harmonic transition-state theory on rev-vdW-DF2 gives Ir(hfac)(CO)2* → Ir(CF3C(O)CC(CF3)O)(CO)2* + H* on Ir(111) at 6.2 CH3 per nm² precoverage (1.61 nm² cell, hfac: hexafluoroacetylacetonate) (remark: this method missed its lab check on clean surfaces' barriers; the barrier may be too high, as the path starts above the reactants' lowest state; may be too fast, as any rise to the separated fragments isn't counted) a log10 of the rate constant of the forward reaction in s⁻¹ at 200 °C of -10.5, a log10 of the rate constant of the forward reaction in s⁻¹ at 300 °C of -6.6, a log10 of the rate constant of the forward reaction in s⁻¹ at 400 °C of -3.9 and a log10 of the reactive sticking coefficient at 300 °C, neglecting site blocking by the layer of -10.9.
harmonic transition-state theory on rev-vdW-DF2 gives the reaction Ru(CH3C(O)CHC(CH2)O)(acac)(CO)2* → Ru(acac)(CO)2* + CH3C(O)CHC(CH2)O* on Ru(0001) (acac: acetylacetonate) (remark: this method missed its lab check on barriers; the barrier may be far too high, as the top wasn't joined to the reactant; no saddle, as the path falls straight to the products) a log10 of the rate constant of the forward reaction in s⁻¹ at 200 °C of 7.4, a log10 of the rate constant of the forward reaction in s⁻¹ at 300 °C of 8.4 and a log10 of the rate constant of the forward reaction in s⁻¹ at 400 °C of 9.0.
harmonic transition-state theory on RPBE//rev-vdW-DF2 predicts that the loss of one F atom from adsorbed MoF6 to the Mo(321) surface, leaving MoF5* and F*, at a fluorine precoverage of 10.8 atoms per nm² (slab cell with a surface area of 1.11 nm²) (remark: it may split as it lands; may be too fast, as any rise to the separated fragments isn't counted; the reactant is unbound in this method, so this means little) has a log10 of the rate constant of the forward reaction in s⁻¹ at 200 °C of 11.1, a log10 of the rate constant of the forward reaction in s⁻¹ at 300 °C of 11.3 and a log10 of the rate constant of the forward reaction in s⁻¹ at 400 °C of 11.4.
harmonic transition-state theory on RPBE//rev-vdW-DF2 predicts that the surface step (CH3)2NNH2* → N(CH3)2* + NH2* on Rh (111) precovered by 1.9 (EtCp) per nm² (slab cell with a surface area of 1.57 nm²) (remark: may be too fast, as any rise to the separated fragments isn't counted) has a log10 of the rate constant of the forward reaction in s⁻¹ at 200 °C of 10.7, a log10 of the rate constant of the forward reaction in s⁻¹ at 300 °C of 11.1 and a log10 of the rate constant of the forward reaction in s⁻¹ at 400 °C of 11.5.